{"compound": "GeAs2O4", "space_group": "No. 14", "system": "antisite Ge on the As sublattice (GeAs), site 4e at 0.27 0.59 0.71", "method": "HSE06", "remark": "further charges may be stable", "trap level E_t − E_v (0/-1) [eV]": 0.78, "trap depth E_c − E_t (0/-1) [eV]": 3.21}
{"compound": "(10-10)-oriented Fe2Al surface", "space_group": "No. 164", "system": "top layer Fe, then Fe", "method": "r2SCAN", "WF [eV]": 3.9}
{"compound": "moganite (silica)", "space_group": "No. 15", "system": "Li in an interstitial position (Li_i)", "method": "r2SCAN with HSE06 band edges", "remark": "further charges may be stable", "luminescence band width at 300 K for capture of a hole by the defect with charge 0 [eV]": 1.15}
{"compound": "(100)-oriented C8H10K2N2Zn surface", "space_group": "No. 15", "system": "top layer half a layer of K, then H, from the bulk band edges", "method": "HSE06", "CBM depth below vacuum [eV]": 0.3}